Calculations on the reaction O-Si(SiCl3)Cl2* + H2O + H2O → O-Si(SiCl3)Cl(OH)* + HCl + H2O (co-reactant's ligand exchange; following O-H* + Si2Cl6 → O-Si(SiCl3)Cl2* + HCl; the grafted Si is bonded to one O of the surface; SiCl3 = trichlorosilyl) on hydroxylated (101) surface of α-cristobalite SiO$_2$, 4.9 OH nm⁻², all single silanols (lateral cell area of 1.63 nm²) with ωB97M-V//r2SCAN+rVV10 with a CCSD(T) cluster correction (remark: r2SCAN+rVV10 missed its lab check on barriers) yield a transition-state energy relative to the adsorbed state of 0.78 eV, an E$_{TS}$ − E(separated reactants) of -0.31 eV, a reverse reaction barrier relative to the adsorbed product state of 0.34 eV and a max(E$_j$ − E$_i$) over all states i and later states j of the reaction path, including the desorbed state of 1.12 eV.